decomposition of adsorbed MoCl₅ to adsorbed MoCl₄ and adsorbed Cl on silicon-terminated tetragonal MoSi₂(112) with 6.5 preadsorbed chlorine atoms per square nanometer, in-plane cell area 1.24 nm²; optB88-vdW//rev-vdW-DF2 (remark: the same calculation in rev-vdW-DF2 missed its lab check on clean surfaces' barriers; the barrier may be far too high, as the path may not begin at the reactant's lowest pose; the saddle has no imaginary mode on a rigid slab; the surface itself rearranges; the layer rearranges into a higher form than its reference, and a lower one may exist; may include a further rebuilding of the surface; the saddle is mainly another motion than the bond's breaking; further bonds break past the saddle); Ea,app (from the gas-phase reactant): 0.47 eV
Ti impurity at the Σ9 (221)[11̄0] symmetric tilt grain boundary in face-centered cubic Ir, substituted for Ir where the boundary is most open, one solute atom per 0.89 nm² of grain boundary; DFT-r2SCAN (remark: this method missed its lab check); segregation energy ΔE_seg from a bulk Ir substitutional site (negative if bound): 0.06 eV
bare Cu(111), reaction F* + SiMe3* → SiMe3F (ligand's removal by a reducing agent's fragment; following SiMe3F → SiMe3* + F*; the grafted Si is bonded to three Cu of the surface), 0.88 nm² cell; RPBE//r2SCAN+rVV10 (remark: not checked against measurements); ΔE to the non-interacting products (reaction energy): -1.91 eV; surface reaction energy excluding product desorption: -1.57 eV; desorption energy of the gas-phase product: -0.34 eV
amorphous indium gallium zinc oxide with an atomic ratio of In:Ga:Zn = 1:1:2, O atom (of a hydroxyl; neighbours Zn at 2.08 Å (which has 4 O), Zn at 2.11 Å (4 O), In at 2.13 Å (5 O); H at 0.988 Å; 0.99 Å from the defect) at interstitial H (charge +1; as a hydroxyl; nearest metals Zn at 2.4 Å, Zn at 2.6 Å, Ga at 2.6 Å, In at 2.8 Å and Ga at 2.8 Å), smeared by 1 eV, energy axis anchored to the peak position measured for ZnO; r2SCAN with a full core hole (remark: not checked against measurements; a learned potential made the glass); peak photoabsorption cross section in the single-peaked O K-edge spectrum: 1.55 Mb
m-HfO₂, defect pair of a S-on-O substitution and a Ba-on-Hf substitution (S_O–Ba_Hf), charge +1, spin 1/2, on the O site with 3 Hf at a mean 2.08 Å, about C1 symmetry, nucleus: O with 1 S at 2.02 Å and 3 Hf at 2.14 to 2.22 Å, 2.02 Å from the atom with the most spin; DFT-HSE06 (remark: this charge is never the stable one); Fermi contact hyperfine coupling a_iso of ¹⁷O: -40.5 MHz; uniaxial hyperfine constant b of the oxygen-17 nucleus (A∥ = a + 2b): -30.2 MHz; ¹⁷O quadrupole coupling constant: -3.93 MHz; asymmetry parameter of the electric-field-gradient (EFG) tensor: 0.31; site spin magnetisation (Voronoi-cell integration): 0.179 electrons; s-projected spin magnetization within the atom's PAW sphere: 0.006 electrons
HfB₂ in No. 191, W interstitial migration; DFT-r2SCAN (remark: not checked against measurements; may not be converged with the cell's size; a lower path may be missing); transition-state solution energy of W, highest saddle, vs. elemental bulk W: 16.20 eV
rock salt MgO, defect pair of H in an interstitial position and a Ga-on-Mg substitution (Hᵢ–Ga_Mg), 0 charge state, C_3v configuration; DFT-r2SCAN; length of the defect's H-Ga bond: 1.460 Å; net integrated spin magnetization: 0 Bohr magnetons
O_i near the SiO₂/Si₀.₇₅Ge₀.₂₅(110) interface, Si₀.₇₅Ge₀.₂₅ strained to Si, 3.3 Å into the amorphous SiO2 from interface 1, bonded to 2 Si at charge 0, bonded to 2 Si at charge -2, Fermi level at the VBM of Si0.75Ge0.25, against O2 molecules; DFT-r2SCAN (remark: one site in one model; its rebonding leaves an atom further out short of a bond; not checked against measurements); E_f (q = -1): -2.36 eV
HF-covered rutile GeO₂(110) (0.9 HF/nm², initially bare), surface area of 1.07 nm² per cell; r2SCAN+rVV10 (remark: sensitive to the slab's thickness); N_broken (back bonds, per cell): 0
α-AlF₃ (011̄2) surface with one additional AlF₃ unit on it, ligand transfer F* + HI → I* + HF, which hands I to the added Al atom (originally bonded to 5 F), surface area of 1.92 nm² per cell; r2SCAN+rVV10 (remark: this method missed its lab check on barriers; the barrier may be largely the molecule's release from another site); activation energy from the adsorbed state: 1.55 eV; ETS relative to the separated reactants: 0.71 eV; backward barrier from the adsorbed product state: 0.76 eV
Rh(acac)(CO)₂* → Rh(acac)(CO)* + CO* on Rh(111) with 5.1 C₂H₅ nm⁻² preadsorbed, 1.57 nm² cell, acac: acetylacetonate; RPBE//rev-vdW-DF2; Ea,app (from the gas-phase reactant): 1.76 eV; TS energy shift, covered minus clean surface, gas-referenced: 2.20 eV
pristine AlN(101̄0), surface N atom (bonded to Al, and to C of the adsorbate; 1.9 Å above the adsorbate-free surface's top heavy atom) beside reacted W(CO)6 (split into C6O5W (on Al and N) and O (on Al)), surface coverage 1.08 nm⁻²; PBEsol ΔSCF on r2SCAN+rVV10 geometries (remark: its lab check passed, but had no case like this; other products may be lower); N 1s binding energy (referenced to the vacuum level of the adsorbate-free surface, calibrated to one measured line): 403.21 eV; N 1s chemical shift referenced to the substrate's own N 1s line: 1.85 eV
nitrided SiO₂ on the 4H-SiC{0001} faces, C atom (bonded to 1 H at 1.11 Å and 3 Si at 1.86 to 1.90 Å; bonded to the added H; 1.1 Å into the 4H-SiC from the interface at the C face (000-1) of 4H-SiC) at interstitial H (charge 0; spin moment 1 μB; 2.1 Å into the 4H-SiC from the interface at the C face (000-1) of 4H-SiC) in a stack; HSE06 ΔSCF (remark: atoms' shifts narrowly missed their lab check; one small model of the interface; the mean of any spin-split line); change in the same atom's C 1s binding energy on introducing the defect: -2.04 eV
diamond-cubic Ge in No. 227, defect pair of S on a lattice site and Ga on a lattice site (S_Ge–Ga_Ge), at the measured lattice, charge 0, spin 1/2, about C3v symmetry, nucleus: Ge with 4 Ge at 2.45 to 2.46 Å, 2.45 Å from the atom with the most spin, mean of 6 alike; DFT-HSE06 (remark: the cell is far too small for this state; sensitive to the k-mesh); site spin magnetisation (Voronoi-cell integration): 0.016 electrons; s-projected spin magnetization within the atom's PAW sphere: 0.002 electrons; p-orbital spin population in the atom's PAW sphere: 0.002 electrons; d contribution to the site's PAW-sphere spin magnetisation: 0.002 electrons
amorphous In-Ga-O with In:Ga = 1:5, Ga atom (bonded to 4 O at 1.86 to 1.90 Å), pristine, quenched model 7; r2SCAN with semicore states (remark: such values missed their lab check; a learned potential made the glass); ⁷¹Ga NMR quadrupolar coupling parameter C_Q: 20.2 MHz
Si(100)-(2×1):H,NH₂ with one of each on every dimer and all NH₂ along the same edge of the row, surface Si atom (bonded to H and 2 Si, and to C of the adsorbate; 1.6 Å below the adsorbate-free surface's top heavy atom) beside reacted C2H4 (inserted into a surface Si-Si bond), surface coverage 0.85 nm⁻²; r2SCAN on r2SCAN+rVV10 geometries (remark: other products may be lower); atoms-in-molecules (AIM) charge on Si in the ground state: 1.29 e; net Bader charge of the core-ionized silicon atom, core-hole charge included: 0.01 e
HfO₂ (amorphous) on WS₂ (monolayer), W atom (bonded to 5 S at 2.37 to 2.42 Å; 2.4 Å from the defect's centre; 3.0 Å into the monolayer WS2 from the other interface) at an S vacancy (charge -1; spin moment 1 μB; 1.5 Å into the monolayer WS2 from the interface) in a stack; HSE06 ΔSCF on HSE06+D3(BJ) geometries (remark: atoms' shifts narrowly missed their lab check; one small model of the interface; the mean of any spin-split line); change in the same atom's W 4f binding energy on introducing the defect: -0.89 eV
ordered Hf₀.₅Zr₀.₅O₂ in No. 7, N in an interstitial position (Nᵢ), total magnetic moment 0 μB for q = +3 and 1 μB for q = +2, metastable configuration at q = +2; HISS (remark: such values missed their lab check); photon energy of vertical emission on electron capture at charge +3, if radiative: 0.27 eV
interstitial F in amorphous Ga-Zn-O with an Ga/Zn atomic ratio of 1/2, mean over 7 sites with 3 Zn around the defect's anion, Fermi level at the conduction band minimum, against ½F2; DFT-HSE06 (remark: a learned potential made the glass; not checked against measurements); E_f (q = -1): -3.73 eV
reaction SiN(CH3)2* → N(CH3)2* + Si* on Ru/Si-terminated CsCl-type RuSi(110) precovered with 6.2 C per nm², in-plane cell area 0.97 nm²; harmonic transition-state theory on RPBE//rev-vdW-DF2 (remark: the surface itself rearranges; the layer rearranges into a higher form than its reference, and a lower one may exist; an adsorbed state may be short-lived; the saddle has no imaginary mode on a rigid slab; may include a further rebuilding of the surface; the barrier may be too low, as DFT didn't follow the whole path; the saddle is mainly another motion than the bond's breaking); decadic logarithm of the forward rate coefficient in s⁻¹ at 200 °C: 5.0; decadic logarithm of the forward rate coefficient in s⁻¹ at 300 °C: 6.3; decadic logarithm of the forward rate coefficient in s⁻¹ at 400 °C: 7.2
amorphous HfO2 and amorphous SiO2 between TiN(001) electrodes with 1.7 more O per nm², O on N's site (in the electrode's outer plane against the amorphous HfO2; nearest its centre are O at 0.0 Å, Ti at 2.1 Å and Ti at 2.2 Å) in a stack; PBEsol on r2SCAN geometries (remark: atoms' shifts narrowly missed their lab check; one small model of the interface; the stack has a lower, rebuilt form); initial-state ΔBE(N 1s) due to the defect (avg. of 4 atoms, 3.0 Å from defect center): 0.02 eV
Zn₀.₆₇Mg₀.₃₃O in the layered hexagonal phase constrained to stay flat, with Se replacing 8.33% of the anions, 0 GPa, Zn₃₂Mg₁₆O₄₄Se₄ quasirandom supercell, single configuration; HSE06 on r2SCAN+rVV10 geometries (remark: this method missed its lab check); calculated band gap (counting any defect levels): 2.72 eV
bare NiSi(010), in the setting Pnma, whose b is the shortest axis, surface Si atom (bonded to 4 Ni and Si, and to B of the adsorbate; 0.1 Å below the adsorbate-free surface's top heavy atom) beside intact adsorbed BH3, coverage 0.89 per nm²; PBEsol ΔSCF on r2SCAN+rVV10 geometries (remark: its lab check passed, but had no case like this; the thin slab distorts; the surface is metastable, as it has a lower form); Si 2p3/2 BE (vs. EF, one-point calibration to experiment): 100.11 eV; Si 2p3/2 chemical shift referenced to the substrate's own Si 2p3/2 line: 0.34 eV
amorphous In-Zn oxide (In:Zn = 1:3), O atom (bonded to 2 In and 2 Zn; 3.13 Å from the defect) (the higher in coupling of 2 such) at an O vacancy holding one H (charge +1; as H on metal; the missing O was bonded to 1 In and 3 Zn; nearest metals Zn at 1.8 Å, Zn at 2.0 Å, In at 2.4 Å, Zn at 2.5 Å and Zn at 3.0 Å); HSE06 on r2SCAN geometries (remark: such values missed their lab check; a learned potential made the glass); C_Q(¹⁷O): 1.62 MHz
aqueous conversion of [VF3(OH)(H2O)2]⁻ (distorted octahedral, triplet) to [VF3(OH)]⁻ (tetrahedral, triplet), reaction balanced with liquid water; ωB97M-V/SMD//B3LYP-D4 with no outer waters (remark: not checked against measurements); standard free energy change ΔG° at 25 °C: 11.6 kJ mol⁻¹
rhombohedral TiBaO₃, Rh-on-Ba substitution (Rh_Ba); G0W0 from r2SCAN + r2SCAN relaxation energies (remark: less sure for a partly filled d or f shell; the host's gap is unsure; not converged with the cell's size; not checked against measurements); (2+/+) CTL above the VBM: 0.89 eV
V_Si near the interface of HfO₂ over SiO₂ on Si(110), 0.8 Å into the Si from interface 1, the upper (110) face of Si against SiO2, at a site bonded to 1 O + 3 Si, Fermi level at the VBM of Si, against Si; DFT-r2SCAN (remark: one site in one model; not checked against measurements); E_f (q = +2): 2.72 eV
cleavage of bromine from surface-bound MoBr₃, with MoBr₂ and Br both staying adsorbed, on Mo₅Si₃(110) terminated by silicon; harmonic transition-state theory on optB88-vdW//rev-vdW-DF2 (remark: the same calculation in rev-vdW-DF2 missed its lab check on barriers); decadic logarithm of the forward rate coefficient in s⁻¹ at 200 °C: 7.0; decadic logarithm of the forward rate coefficient in s⁻¹ at 300 °C: 7.9; decadic logarithm of the forward rate coefficient in s⁻¹ at 400 °C: 8.6; log10(k_rev/s⁻¹) at 300 °C, per site at unit coverages: 5.4
hexagonal La₂O₃ in No. 164, Cu-on-La substitution (Cu_La), charge +1, spin 1/2, about C1 symmetry, nucleus: Cu with 4 O at 1.84 to 1.88 Å and 2 La at 3.21 Å, part of the defect, 3.65 Å from the atom with the most spin; PBEsol on HSE06 geometries (remark: a lower, rearranged state exists); site spin magnetisation (Voronoi-cell integration): 0.009 electrons
Sb on Ru's site in amorphous Ru46W28N26, mean over sites; DFT-r2SCAN (remark: a learned potential made the glass); QTAIM charge of Sb: 0.33 e; Bader atomic volume of Sb: 17.4 Å³; Sb magmom: 0 Bohr magnetons; NN distance around Sb: 2.46 Å
α-Al2O3 in R-3c, C on Al's site next to Ga on Al's site, charge +3, C1 symmetry, local vibrational mode: the 3rd highest of 3, mostly of atoms other than the defect's C; DFT-r2SCAN; fraction of the mode's kinetic energy on an O atom 1.30 Å from the defect's C (larger fraction of 2 such atoms): 0.34; fraction of the mode's kinetic energy on an O atom 1.30 Å from the defect's C (smaller fraction of 2 such atoms): 0.33; normalized kinetic energy distribution (KED) weight in the mode for a neighboring O atom 1.29 Å away from the defect's C: 0.33
O vacancy near the interface of amorphous Al₂O₃ on single-layer WSe₂, within amorphous Al₂O₃ at 4.9 Å from interface 2, bonded neighbors of site: 3 Al, EF − EV(monolayer WSe₂) = 0, vs. molecular O₂; HISS (remark: one site in one model; not checked against measurements); E_f (q = +1): 5.29 eV; E_f (q = 0): 6.09 eV